Computed values

otherwise H-terminated 4H-SiC(000-1) with bilayer steps, reaction SiCl2(g) → SiCl2* (addition to dangling bonds; the Si atom bridges the two sites) at an atom of a step's edge and a top atom bonded to it (bare Si and bare C), lateral cell area of 2.62 nm² by HSE06-D3(BJ)//r2SCAN+rVV10 with a ωB97M-V cluster correction (remark: not checked against measurements; one of the step's bonds has already formed) -> E_ads of the unreacted molecule (negative = bound) -1.84 eV
gas-phase dissociative ionization e⁻ + SiHMe3 → SiHMe2⁺ + CH3 + 2 e⁻ by B2GP-PLYP-D3(BJ)//ωB97X-D3(BJ) (remark: not checked against measurements) -> thermodynamic energy threshold E_thr at 0 K 10.45 eV
hydroxylated (-111) face of monoclinic-phase ZrO2 bearing 4.5 bridging OH groups per square nanometer, Zr atom (in C9H17N2Zr; bonded to 2 N and 5 C, and to 2 O of the surface) of the adsorbed product of the step O-H* + ZrCp(NMe2)3 → O-Zr(C5H5)(NMe2)2* + HNMe2, adsorbate coverage of 0.75 per nm² by r2SCAN+rVV10 (remark: the product may have lower forms) -> shortest Zr–N bond length 2.24 Å, largest bonded Zr–N distance 2.27 Å, shortest Zr–C bond length 2.60 Å, largest bonded Zr–C distance 2.63 Å, shortest Zr–O_surf bond distance 1.93 Å, length of the longest bond from zirconium to surface oxygen 2.21 Å
amorphous phase of In-Ga-Zn-O with 2:1:2 cation stoichiometry, nearest metal to an H on metal at interstitial H (charge -1) by r2SCAN ΔSCF (remark: not checked against measurements; a learned potential made the glass; some sites include a lasting rearrangement of the glass; most sites probably have a lower form) -> Zn 2p binding energy shift scatter (1σ, 9 sites where the selected atom is Zn) 0.38 eV
reaction Ni(iPr-amd)2* → Ni(iPr-amd)* + iPr-amd* on Al/Ni-terminated NiAl(110) precovered with 0.6 iPr-amd per nm², 1.64 nm² cell, iPr-amd: N,N'-diisopropylacetamidinate by harmonic transition-state theory on RPBE//rev-vdW-DF2 (remark: the barrier may be far too high, as the top wasn't joined to the reactant; no saddle, as the path falls straight to the products; may be too fast, as any rise to the separated fragments isn't counted; the reactant is unbound in this method, so this means little) -> log10 k_fwd (s⁻¹) at 200 °C -16.0, log10 k_fwd (s⁻¹) at 300 °C -11.8, log10 k_fwd (s⁻¹) at 400 °C -8.7
the reaction CH2CHCHCH2* → CH2CHCCH2* + H* on Ir(211) by harmonic transition-state theory on optB88-vdW//rev-vdW-DF2 (remark: the same calculation in rev-vdW-DF2 missed its lab check on barriers) -> log10 k_fwd (s⁻¹) at 200 °C 3.8, log10 k_fwd (s⁻¹) at 300 °C 5.4, log10 k_fwd (s⁻¹) at 400 °C 6.5, log10 of the reverse rate constant in s⁻¹ at 300 °C, per site at unit coverages 7.3, log10 of the reactive uptake coefficient per gas-surface collision at T = 300 °C 0.0
YCoSi2 (Cmcm, no. 63), r²SCAN meta-GGA geometry, axes labelled b, a, c from longest to shortest by hybrid DFT (HSE06) -> v_F (Fermi-surface average) 7.21 ×10⁵ m/s
cleavage of RhH(PF3)2* into RhH(PF3)* and PF3* on MnP-type RhSi(011) terminated by Si (axis convention b < a < c) by optB88-vdW//rev-vdW-DF2 (remark: this method puts whole depositions too far uphill) -> Δ_rE for separately adsorbed species 0.28 eV
the reaction Ta(CH3)I4* + H* → TaI4* + CH4* on Al-terminated Al3Ta(110) by rev-vdW-DF2 -> Ta-C bond length in the transition state (breaking bond) 2.42 Å, d(C–H) at the transition state for the incipient bond 1.42 Å, magnitude of the imaginary vibrational wavenumber at the saddle point, slab kept rigid 781 1/cm, q_ads(TS), net Bader charge -1.72 e, zero-point energy correction to the forward activation energy 0.00 eV
interstitial O at the asymmetric 52.2° grain boundary (3 -4 0)/(2 -11 10) (Σ75) in bcc Mo, site ranked 2 of 142 from the most stable by a learned potential, 0.67 solute atoms per nm² by r2SCAN + Landauer transport (remark: this method missed its lab check on pure metals' clean boundaries) -> excess specific resistance relative to the clean boundary 0.015 fΩ m², resistance-area product 0.959 fΩ m², mean electron reflectivity seen from the (3 -4 0) grain 53.4 %, mean electron reflectivity seen from the (2 -11 10) grain 52.7 %, Landauer–Büttiker conductance per unit area 0.5530 ×10¹⁵ S/m²
dissociation of HfH2F2⁻ into HfH2F and F⁻ in the gas phase by ωB97M-V//ωB97X-D3(BJ) (remark: not checked against measurements; a structure keeps a stray imaginary mode) -> ΔE_diss(0 K) 4.23 eV
Pt(CH2CHCH2)2 + Al(CH3)3 → Pt(CH2CHCH2)(CH3) + Al(CH2CHCH2)(CH3)2 (gas-phase ligand exchange) by PBE0-D3(BJ)//ωB97X-D3(BJ) (remark: not checked against measurements; the saddle lies below the separated products) -> activation enthalpy ΔH‡ at 298 K for the singlet pathway from isolated reactants 13.3 kJ mol⁻¹
an isolated pair of neutral Be and As atoms, lowest electronic state found, head-on collision, by centre-of-mass energy by scalar-relativistic r2SCAN (remark: not checked against measurements) -> distance of closest approach at 1 eV 1.571 Å, distance of closest approach at 3 eV 1.465 Å, distance of closest approach at 10 eV 1.251 Å, distance of closest approach at 30 eV 0.986 Å, distance of closest approach at 100 eV 0.706 Å, distance of closest approach at 300 eV 0.505 Å
the reaction Ni(CO)4(g) + 2 SiH4(g) → NiSi2(s) + 4 CO(g) + 4 H2(g) by CCSD(T) with measured sublimation enthalpies and rev-vdW-DF2's formation energy of the solid -> ΔH_298K for the reaction 0.23 eV
gas-phase reaction TiCp2(OiPr)2 → TiCp2H(OiPr) + Me2CO by r2SCAN-D4//PBE0-D3(BJ) (remark: not checked against measurements) -> reaction enthalpy change, ΔH_rxn (298 K) 133.1 kJ mol⁻¹
bare tungsten(110), reaction AlCl3 → AlCl2* + Cl* at a full inhibitor layer of butanethiol (bound by BuSH → C4H9* + S* + ½ H2; 2.7 per nm²), slab cell with a surface area of 1.48 nm² by r2SCAN+rVV10 (remark: an unconfirmed saddle; the inhibitors move aside, over an unknown barrier) -> Al–Cl distance of the forming or breaking bond in the activated complex 2.81 Å, Al–W distance of the forming or breaking bond in the activated complex 2.85 Å, Cl–W distance of the forming or breaking bond in the activated complex 2.48 Å
the gas-phase reaction Al(CH2CHCH2)I2 → Al(CH2CHCH2)I + I by a collision-limit estimate on r2SCAN-D4//PBE0-D3(BJ) with Lindemann falloff (remark: not checked against measurements) -> decadic logarithm of the maximum rate coefficient in s⁻¹ at 300 °C in 100 Pa of N2 -11.3
aqueous cleavage of the Ge-Ge bond of GeH2(GeH3)-GeH3 (a cluster model of germanium) by HO2⁻ (keeping its O-O bond), 3 extra explicit H2O, [etchant] = 1 M, direct route, no adduct by r2SCAN-D4/SMD//B3LYP-D4 (remark: this method missed its lab check; ωB97M-V's barriers for Ge and SiGe are far above those from measured etch rates) -> ΔG‡(25 °C, largest rise from reactants or any earlier minimum) 98.0 kJ mol⁻¹, log10 of the per-bond transition state theory rate in s⁻¹ at 25 °C in 1 M etchant -4.4
hexagonal La2O3, Zn incorporated on the La sublattice, charge -1, atom: O with 1 Zn at 2.14 Å and 4 La at 2.32 to 3.22 Å, 2.1 Å from the defect by DFT (r2SCAN) -> ground-state Bader charge of O -1.36 e, Bader charge difference Δq of O (defective minus pristine crystal) 0.01 e
gaseous ReH3, name: rhenium trihydride by ωB97X-D3(BJ) (remark: a ground state's spin is unsure) -> ZPVE 0.435 eV
wz-AlN:Zn,Si with 25% Zn and 25% Si as percentages of all cation sites, zero external stress, random alloy modelled by one Al24Zn12Si12N48 SQS by DFT-PBEsol -> static relative permittivity ε_r normal to c at constant strain 9.49, ε_∥(0) for E ∥ c at fixed strain 10.54
Ge + Cd system (two neutral atoms in free space), lowest-lying state found, classical elastic scattering, repulsive part of the interaction, vs. relative kinetic energy by scalar-relativistic ωB97M-V (remark: not checked against measurements) -> momentum-transfer cross section at 100 eV 4.50 Å², momentum-transfer cross section at 300 eV 2.91 Å², momentum-transfer cross section at 1000 eV 1.59 Å², momentum-transfer cross section at 3000 eV 0.835 Å²
Cu (Fm-3m), in shear on (001) along [110], other stresses relaxed by RPBE (remark: not checked against measurements; in r2SCAN an instability sets in before the peak) -> γ_eng at τ_peak 22.8 %
elementary step *CH3CH2CH3 → *CH3CHCH3 + *H on the Si/Ti-terminated (131) facet of TiSi2 (C54 structure, a < b < c) by rev-vdW-DF2 -> C-H bond length in the transition state (breaking bond) 1.73 Å, magnitude of the imaginary vibrational wavenumber at the saddle point, slab kept rigid 421 1/cm, q_ads(TS), net Bader charge -0.66 e, zero-point energy correction to the forward activation energy -0.20 eV